Simulation summary

When an O atom (neighbours Ga at 1.86 Å (which has 4 O), Ga at 1.92 Å (5 O), Zn at 2.20 Å (5 O), In at 2.22 Å (6 O)) in amorphous InGaZnO4 (defect-free, quenched sample 3) is calculated with DFT (r2SCAN) (remark: not checked against measurements; a learned potential made the glass), the initial-state O 1s core-level binding energy shift relative to the O average in the defect-free film is 0.31 eV.